A neutral Ag-on-Pd antisite in Ca4PdAg [P4/mmm] (24-atom cell, from the pure elements) was studied in HSE06 (remark: doubtful: it includes the strain energy of another functional's geometry), where its formation enthalpy equals 1.47 eV. Within PBEsol, a neutral boron vacancy (site 1 of 2) in orthorhombic B4 La3 [#71] (35-atom simulation cell, B-rich chemical potentials) is found to have a formation enthalpy of 1.98 eV. Within HSE06, a neutral tellurium antisite on the sulfur site in tetragonal La2 S2 Sc1 Te2 [#139] (35-atom host supercell, chemical potentials taken from the elemental phases) (remark: doubtful: it includes the strain energy of another functional's geometry) is found to have a formation enthalpy of 2.33 eV. A neutral native nitrogen interstitial in monoclinic N7 Zr8 [#12] (30-atom simulation cell, Zr-rich chemical potentials) was studied in HSE06 (remark: doubtful: it includes the strain energy of another functional's geometry), where its formation enthalpy equals 0.74 eV. Within PBEsol, a neutral vanadium vacancy (site 2 of 2) in tetragonal C6 Nb1 Ta3 V2 [#99] (48-atom host supercell, chemical potentials taken from the elemental phases) is found to have a formation enthalpy of 4.50 eV. A neutral Pd vacancy (14-fold site) in MgYPd5P2 [P4/mmm] (36-atom cell, from the pure elements) was studied in PBEsol, where its formation enthalpy equals 1.92 eV. A neutral lanthanum antisite on the yttrium site (site 1 of 2) in tetragonal La1 Pd12 Y3 [#123] (32-atom host supercell, chemical potentials taken from the elemental phases) was studied in mBEEF (remark: doubtful: it includes the strain energy of another functional's geometry), where its formation enthalpy equals 0.24 eV. Within HSE06, a neutral magnesium antisite on the strontium site (site 3 of 5) in tetragonal Ca1 Mg1 Sr14 [#123] (32-atom host supercell, chemical potentials taken from the elemental phases) (remark: doubtful: it includes the strain energy of another functional's geometry) is found to have a formation enthalpy of 0.13 eV. A neutral gallium antisite on the arsenic site in monoclinic As1 Ga4 P2 Sb1 [#6] (32-atom host supercell, chemical potentials taken from the elemental phases) was studied in PET-OMat-S (machine-learned potential), where its formation enthalpy equals 1.54 eV. A neutral indium antisite on the tin site in orthorhombic Cu4 In3 Sn1 [#25] (32-atom host supercell, chemical potentials taken from the elemental phases) was studied in PBEsol, where its formation enthalpy equals 0.08 eV. A neutral oxygen vacancy in tetragonal Ca1 O4 Te1 [#88] (24-atom host supercell, chemical potentials taken from the elemental phases) was studied in LAK (remark: doubtful: it includes the strain energy of another functional's geometry), where its formation enthalpy equals 1.51 eV. A neutral magnesium vacancy in tetragonal Cl2 I2 K2 Mg1 [#139] (35-atom host supercell, chemical potentials taken from the elemental phases) was studied in r²SCAN, where its formation enthalpy equals 6.11 eV.